Simulation summary

skippenite (Bi₂Se₂Te), Si incorporated on the Te sublattice (Si_Te), site fraction 1/7 | HSE06+D3(BJ) (remark: doubtful: it includes the strain energy of another functional's geometry) | substitution energy 3.22 eV
L12 SnPt₃ (Pm3̄m), In incorporated on the Pt sublattice (In_Pt), site fraction 1/24 | OFR2 (remark: doubtful: it includes the strain energy of another functional's geometry) | substitution energy 0.80 eV
rhombohedral VCu₃S₃Se (R3m), Br incorporated on the S sublattice (Br_S), site fraction 1/12 | r2SCAN+rVV10 (remark: doubtful: it includes the strain energy of another functional's geometry) | substitution energy 0.89 eV
A15 V₃Sb, In incorporated on the Sb sublattice (In_Sb), site fraction 1/8 | DFT (PBEsol) | substitution energy 1.58 eV
orthorhombic Ga₂Se₃ (Imm2), Cd incorporated on the Ga sublattice (Cd_Ga), site fraction 1/18 | r2SCAN meta-GGA | substitution energy 0.67 eV
xifengite (Fe₅Si₃), Pd incorporated on the Fe sublattice (Pd_Fe) (15-fold site), site fraction 1/20 | r2SCAN meta-GGA | substitution energy -0.61 eV
cubic NbHfK₂O₆ (Fm3̄m), Cs incorporated on the K sublattice (Cs_K), site fraction 1/8 | SevenNet-0 (machine-learned potential) | substitution energy 1.06 eV
tetragonal Al₈Cu₃Ni₃Ir₂ (P4mm), Zn incorporated on the Cu sublattice (Zn_Cu) (next to 8 Al, 1 Cu and 5 Ir), site fraction 1/6 | HSE06 hybrid DFT | substitution energy 0.72 eV
tetradymite Bi₂Te₂S, Sb incorporated on the Bi sublattice (Sb_Bi), site fraction 1/14 | SevenNet-0+D3(BJ) (machine-learned potential) | substitution energy 0.29 eV
La2BiO2 (I4/mmm), S substituting for O, 1 in 10 | SevenNet-l3i5 (machine-learned potential) | substitution energy 3.58 eV
rhombohedral Sn₃Au₂ (R3̄c), Cd incorporated on the Au sublattice (Cd_Au), site fraction 1/12 | MACE-MPA-0 (machine-learned potential) | substitution energy 0.33 eV
Ag2CuSnSe4 (I-4), Fe substituting for Cu, 1 in 4 | PET-OMat-S (machine-learned potential) | substitution energy -0.15 eV
tetragonal Ti₂CuSb₃ (P4̄m2), Ge incorporated on the Sb sublattice (Ge_Sb) (5-fold site), site fraction 1/12 | vdW-DF2 (remark: doubtful: it includes the strain energy of another functional's geometry) | substitution energy 0.28 eV
cubic Ni₄PdTi (F4̄3m), Au incorporated on the Pd sublattice (Au_Pd), site fraction 1/4 | MACE-MPA-0 (machine-learned potential) | substitution energy 0.19 eV
hexagonal Nb (P6₃/mmc), substitutional Ta (Ta_Nb) (16-fold site), site fraction 1/36 | r2SCAN+rVV10+SOC (remark: doubtful: it includes the strain energy of another functional's geometry) | substitution energy 0.04 eV
tetragonal ZnAgAu₄Mg₂ (P4/mmm), Cu incorporated on the Mg sublattice (Cu_Mg) (14-fold site), site fraction 1/8 | r2SCAN+SOC (remark: doubtful: it includes the strain energy of another functional's geometry) | substitution energy 1.46 eV
orthorhombic Ni₃PtSr₂Ge₄ (C222), Cu incorporated on the Ni sublattice (Cu_Ni) (4-fold site), site fraction 1/9 | DFT (PBEsol) | substitution energy 0.32 eV
trigonal Al₅InAs₄Sb₂ (P3m1), Sn incorporated on the Al sublattice (Sn_Al) (site 4 of 5), site fraction 1/20 | r2SCAN meta-GGA | substitution energy 1.45 eV
rhombohedral Ti₃Al₄C₆ (R3̄m), Hf incorporated on the Ti sublattice (Hf_Ti) (site 2 of 2), site fraction 1/12 | MS-PBEl (remark: doubtful: it includes the strain energy of another functional's geometry) | substitution energy -0.34 eV
HfTiNiSi2 (I-4m2), Sc substituting for Hf, 1 in 5 | PET-OMAD-S+D3(BJ) (machine-learned potential) | substitution energy -0.32 eV
orthorhombic ordered Ta₅Ge₂.₅Si₀.₅ (F222), vanadium incorporated on the Ta sublattice (4-fold site), site fraction 1/20 | DFT (PBEsol) | substitution energy -0.22 eV
orthorhombic Na₂Te₂O₇ (Imma), Zn incorporated on the Na sublattice (Zn_Na) (site 1 of 2), site fraction 1/8 | r2SCAN+D3(BJ) | substitution energy 1.64 eV
Mg3Cd2ZnTe6 (P-4m2), Sb substituting for Te (site 2 of 3), 1 in 24 | SevenNet-0 (machine-learned potential) | substitution energy 1.02 eV
CaMgAsO4F (C2/c), Sb substituting for As, 1 in 4 | SG4 | substitution energy 1.04 eV
L12 AgPt₃ (Pm3̄m), Zn incorporated on the Pt sublattice (Zn_Pt), site fraction 1/24 | HSE06 hybrid DFT (remark: doubtful: it includes the strain energy of another functional's geometry) | substitution energy -1.15 eV
tetragonal ordered Hf₀.₇₅Zr₀.₂₅C (P4/mmm), Ta incorporated on the Hf sublattice (Ta_Hf) (site 1 of 2), site fraction 1/12 | r2SCAN+rVV10+SOC (remark: doubtful: it includes the strain energy of another functional's geometry) | substitution energy 0.43 eV
tetragonal ordered ZnSn₀.₅Si₀.₅As₂ (I4̄), In incorporated on the Zn sublattice (In_Zn) (site 1 of 2), site fraction 1/8 | HSE06 hybrid DFT (remark: doubtful: it includes the strain energy of another functional's geometry) | substitution energy 1.27 eV
cubic Rh₂CuO₄, P incorporated on the O sublattice (P_O), site fraction 1/16 | SevenNet-0 (machine-learned potential) | substitution energy 2.42 eV
SrZnSb2 (P4/nmm), Y substituting for Sr, 1 in 8 | HSE06 hybrid DFT | substitution energy 0.08 eV
cubic InCu₂Ce (Fm3̄m), Ag incorporated on the Cu sublattice (Ag_Cu), site fraction 1/16 | DFT (PBEsol) | substitution energy 0.09 eV
TaW3Se6Te2 (P3m1), As substituting for Te (next to 3 Ta), 1 in 6 | rVV10 | substitution energy 0.47 eV
Sr2SnO4 (P42/ncm), Ta substituting for Sn, 1 in 4 | SCAN+rVV10 (remark: doubtful: it includes the strain energy of another functional's geometry) | substitution energy -2.43 eV